Calculated properties

zinc-blende SiGe (space group F-43m), Ir on Si's site, an ordered alloy, charge 0, spin 1/2, about C3v symmetry, nucleus: Si with 4 Ge at 2.40 Å, 7.78 Å from the atom with the most spin, mean of 3 alike; PBEsol on HSE06 geometries; Voronoi spin population of the atom: 0.012 electrons
molybdenum on the nitrogen site in freestanding monolayer h-BN; dielectric-dependent range-separated hybrid r2SCAN (remark: the conduction band edge is a weakly bound state; such values missed their lab check); (0/+) defect level below the bottom of the conduction band: 5.72 eV; (-/0) defect level below the bottom of the conduction band: 1.96 eV
Ni2Si (space group Pnma), Re on Ni's site, the lowest of the inequivalent sites, rich limits set by the pure elements or spontaneous vacancies, ignoring other compounds; optB86b-vdW on r2SCAN geometries (remark: not checked against measurements); solution energy of Re under Ni-rich conditions, relative to bulk Re: 1.03 eV; solution energy of Re under Si-rich conditions, relative to bulk Re: 0.23 eV
surface reaction CH3CH2I_ads → CH3CHI_ads + H_ads on Ru(0001) with 9.8 × 10¹⁴ cm⁻² of preadsorbed O, 1.02 nm² cell; harmonic transition-state theory on RPBE//rev-vdW-DF2 (remark: the layer rearranges into a higher form than its reference, and a lower one may exist); log10 of the forward rate coefficient in s⁻¹ at 200 °C: -5.6; log10 of the forward rate coefficient in s⁻¹ at 300 °C: -2.5; log10 of the forward rate coefficient in s⁻¹ at 400 °C: -0.3; log10(k_rev/s⁻¹) at 300 °C, per site at unit coverages: 6.9
reaction Al(C2H5)* → Al* + C2H5* on Al-terminated NiAl(100); r2SCAN+rVV10//rev-vdW-DF2 (remark: the same calculation in rev-vdW-DF2 missed its lab check; the barrier may be too low, as DFT didn't follow the whole path); activation energy (E_a) relative to the adsorbed reactant state: 0.71 eV
4H-silicon carbide, Ru interstitial, net spin 0 μB at charge +2 and 1 μB at charge +1; HSE06 + one-dimensional multiphonon theory (remark: the carrier changes its orbital on the way; from an extrapolated curve; other routes probably dominate; such values missed their lab check badly, and real capture can be far faster); direct multiphonon electron capture cross-section at room temperature, charge state +2: 8.9e-16 cm²; direct multiphonon electron capture cross-section at 150 K, charge state +2: 1.2e-15 cm²; direct multiphonon electron capture cross-section at 450 K, charge state +2: 1.1e-15 cm²; nonradiative electron capture coefficient at room temperature, direct multiphonon emission, for a center initially in charge state +2: 1.8e-08 cm³/s; E_a of the electron capture cross section around 300 K, defect initially in charge state +2: 0.00 eV
amorphous Si36F8O68 representing fluorosilicate glass (SiOF) with 7 at.% F, reaction Si-O + HBr → Si-Br + H-O of one molecule with one Si-O bond, at one 1.59 Å bond picked as typical, with the attacked Si bonded to 1 F and 3 O, and the leaving O to 2 Si at an angle of 153° to the bond, at the transition state; r2SCAN+rVV10 (remark: the glass is a bond-switching model; the attacked bond doesn't fully break); imaginary vibrational frequency with the remaining glass atoms frozen: 68 cm-1; internuclear distance r between the attacked silicon and the leaving oxygen: 1.79 Å; Si···Br separation of the attacked centre and the guest molecule's Br: 2.51 Å; Br(molecule)–H(transferred) distance: 2.38 Å; interatomic distance between the departing O and the migrating H: 1.00 Å
beta-gallium(III) oxide (space group C2/m, no. 12), complex formed by F substituting for O and Fe substituting for Ga, charge 0, spin 2, on the O site with 3 Ga at a mean 1.91 Å and the Ga site with 6 O at a mean 2.00 Å, about C1 symmetry, nucleus: O with 2 Ga at 1.80 to 1.90 Å and 1 Fe at 2.06 Å, 2.06 Å from the atom with the most spin; hybrid DFT (HSE06); smallest-magnitude principal value of the ¹⁷O hyperfine tensor: -8.59 MHz; intermediate-magnitude principal value of the ¹⁷O hyperfine tensor: -10.6 MHz; ¹⁷O principal hyperfine coupling constant (largest in magnitude): -14.9 MHz; core correction A_1c to the ¹⁷O Fermi-contact hyperfine coupling: 1.28 MHz
surface reaction Mo(CH2CHCHCH2)3_ads → Mo(CH2CHCHCH2)2(CH2CHCCH2)_ads + H_ads on Mo(110) with 11.4 × 10¹⁴ cm⁻² of preadsorbed O, 1.75 nm² cell; harmonic transition-state theory on rev-vdW-DF2 (remark: this method missed its lab check on clean surfaces' barriers; the layer has a lower arrangement that the search missed; the barrier may be far too high, as the path may not begin at the reactant's lowest pose; the layer rearranges into a higher form than its reference, and a lower one may exist; any barrier to entering the layer is left out; may be too fast, as any rise to the separated fragments isn't counted); log10 γ (reaction probability per gas-phase collision with the surface, no blocking by the layer, 300 °C): 0.0
lone In adatom on stepped Au(111) at the B step (triangular microfacet); transition-state theory on RPBE with r2SCAN+rVV10's prefactor (remark: the same calculation in r2SCAN+rVV10 missed its lab check on barriers; only a scale, as the barrier is under 3 kT); Γ_hop per path on the terrace at 25 °C: 1.6e+11 s⁻¹; Γ_hop per path on the terrace at 100 °C: 2.4e+11 s⁻¹; Γ_hop per path on the terrace at 250 °C: 3.7e+11 s⁻¹; Γ_hop per path on the terrace at 400 °C: 4.8e+11 s⁻¹
a-SiO2 with 4.1 surface OH sites per nm², etch step (*O)2SiF2 + HCl(g) + NH3(g) → (*O)SiClF2 + *OH + NH3(g) (HCl breaking the Si-O back bond, with NH3 as the proton's relay; once the site has reacted with 1 HF), at the Si that starts bonded to F at 1.57, F at 1.58, O at 1.60 and O at 1.61 Å, whose 1.61 Å bond breaks, 1.45 nm² cell; RPBE//r2SCAN+rVV10 (remark: not checked against measurements; a proton is already shared or passed in the adsorbed state; one patch of a glass that a learned potential made; one site of one small amorphous model; the surface is metastable, as it has a lower form); ΔE_ads of the co-adsorbed reactant pair (negative if favorable): -1.11 eV
amorphous In-Ga-Zn oxide (In:Ga:Zn = 3:2:1), O atom (neighbours Ga at 1.88 Å (which has 4 O), In at 2.14 Å (6 O), In at 2.23 Å (5 O), Ga at 2.24 Å (5 O)), defect-free, quenched sample 2, 1 eV broadening, energy scale calibrated to ZnO's measured peak; LAK with a full core hole on r2SCAN geometries (remark: such values missed their lab check; a learned potential made the glass); rising-edge energy at 0.25 Mb in the O K-edge absorption spectrum: 532.11 eV; O K-edge XAS intensity-weighted average energy (IWAE, 528–548 eV): 538.78 eV; E_peak (O K-edge XAS, peak 1 of 3): 533.8 eV; O K-edge absorption peak energy (2nd of 3 peaks): 539.2 eV; position of the 3rd of 3 oxygen K-edge X-ray absorption peaks: 546.2 eV